When an Al–Ta defect pair (Al_Hf–Ta_Hf) in m-hafnium(IV) oxide (charge +1, spin 1/2, about C1 symmetry, nucleus: Hf with 7 O at 2.03 to 2.28 Å, 2.28 Å from the atom with the most spin) is calculated with r²SCAN on HSE06 geometries (remark: a lower, rearranged state exists), the net unpaired spin inside the atomic Voronoi polyhedron is -0.012 electrons.